Calculated properties

At the r2SCAN + spin-orbit coupling level, ZnHfPN (R3̄m) (remark: The undoped crystal's own electrons and holes change the coefficient by 10 μV/K or more up to 10¹⁹ per cm³ at 600 K and up to 10²⁰ at 900 K, and the second set's often at heavier doping and lower temperature too. Those values hang on the gap, and on giving electrons and holes the same relaxation time. r2SCAN usually makes a gap too narrow. HSE06 gives these bands a gap of 0.78 eV) shows a thermopower S (undoped, T = 300 K) of 140 μV K⁻¹, a thermopower S (undoped, T = 600 K) of 93 μV K⁻¹ and a thermopower S (undoped, T = 900 K) of 73 μV K⁻¹.
At the PBEsol+U level, Cu₂CaO₃ (Pmmn) shows a frequency of the strongest IR mode of 376 cm⁻¹, an integrated IR intensity (strongest peak) of 1425 km/mol, a sum of infrared (IR) band intensities of 3332 km/mol and a highest polar LO phonon frequency of 647 cm⁻¹.
At the r2SCAN+rVV10 and r2SCAN level, Ba2LaGaS5 (P-1) shows an electron Fröhlich coupling constant of 2.20, an electron polaron binding energy E_p of 69 meV, a m*_pol (electron) of 1.1 m_0, a Fröhlich coupling constant α for holes of 3.09, a hole-polaron binding energy E_b of 99 meV and an effective LO phonon energy ħω_LO of 31 meV.
According to r2SCAN+U, FeAlO₅P (P2₁/c) has a heat capacity per unit mass at constant volume and 298 K of 0.667 J/(g K).
According to DFT (r2SCAN), Ga₂In₆PtO₈ (Fm3̄m) has a per-axis rms displacement of Pt atoms from equilibrium at 298 K of 0.058 Å, a per-axis rms displacement of In atoms from equilibrium at 298 K of 0.075 Å, a per-axis rms displacement of Ga atoms from equilibrium at 298 K of 0.068 Å and a per-axis rms displacement of O atoms from equilibrium at 298 K of 0.078 Å.
According to DFT (r2SCAN), InO₂H (Pmn2₁) has a spontaneous electric polarisation (P_s) of 14.6 μC/cm2, a ferroelectric switching barrier (upper bound) of 16.8 meV atom⁻¹, an upper bound on the polar well depth of 16.8 meV atom⁻¹, an intrinsic coercive field E_c (upper bound) of 28.0 MV/cm and an energy difference ΔE (non-polar reference minus polar structure) of 16.8 meV atom⁻¹.
At the HSE06 + spin-orbit coupling level, holes in the valence band of epsilon-Bi₂O₃ shows a maximum PF/τ at 300 K with a Seebeck coefficient of at least 100 μV/K in magnitude of 4.6 ×10¹⁰ W/(m K² s).
According to r2SCAN and r2SCAN+rVV10, Cs3BP2 (C2/c) has a static k value of 8.5.